DFT results

When the band of the symmetric Si-O stretch of O bonded to two Si (mixed with the motion of the slab's own bonds; skeletal bend at Si bonded to C and three O; one mode per cell) at the reacting site after the step O-H* + SiPh(OMe)3 → O-SiPh(OMe)2* + MeOH on α-cristobalite SiO2(101) surface with 4.9 single silanol groups per nm² (1.6 nm² surface cell) is calculated with rev-vdW-DF2 (remark: not checked against measurements; the product may have lower forms; less sure, as it couples to atoms that were held), the integrated IR absorption intensity per cell, polarised along the surface normal is 0.1 km/mol. We ran r²SCAN+rVV10 on the band of the wag of SiH2 bonded to Ge and Si (mixed with the twist of SiH2 bonded to Ge and Si; one mode per cell) at the reacting site after the step Si2H6(g) → Si2H5* + H* (at neighbouring atoms of two dimers in one row (bare Ge and bare Ge)) on pristine Ge(001)(2×1) (2.6 nm² surface cell) (remark: not checked against measurements; this method's intensities are noisy on Si and Ge, and weak ones by twofold or more; the product may have lower forms) and found that its integrated IR absorption intensity per cell, polarised along the surface normal is 17 km/mol. We ran DFT-PBEsol on the band of the C-F stretch of CF bonded to C and two F (mixed with the skeletal bend at C bonded to C and three F; one mode per cell) at the reacting site after the step OH* + CF3COOH → O2CCF3* + H2O on hydroxylated (-111) surface of monoclinic HfO2 with 2.3 terminal OH/nm² and 2.3 bridging OH/nm² (1.3 nm² surface cell) (remark: not checked against measurements; the product may have lower forms) and found that its integrated IR absorption intensity per cell, polarised along the surface normal is 100 km/mol. When the band of the Si-O stretch of OH bonded to Si (mixed with the antisymmetric Si-N stretch of NH bonded to two Si; motion of the slab's own bonds; 15 modes per cell) on β-Si3N4(0001) surface terminated with 6.0 OH and 6.0 NH per nm² (1.5 nm² surface cell) is calculated with r²SCAN+rVV10 (remark: not checked against measurements), the integrated IR absorption intensity per cell, polarised along the surface normal is 330 km/mol. We ran r²SCAN+rVV10 on the band of the symmetric stretch of H bonded to B and Ge (mixed with the antisymmetric stretch of H bonded to B and Ge; one mode per cell) at the reacting site after the step B2H6(g) → BH3* + BH3(g) (at the two atoms of one dimer (bare Ge and bare Ge)) on otherwise H-covered Si(001)-2×1, with its top layer of Ge (2.4 nm² surface cell) (remark: not checked against measurements; this method's intensities are noisy on Si and Ge, and weak ones by twofold or more; the product may have lower forms) and found that its integrated IR absorption intensity per cell, polarised along the surface normal is 8.3 km/mol.